First-principles data

compound  symmetry  functional  calculated smallest direct gap [eV]
Sn2HfGe3Se12  P1  TPSSh  1.988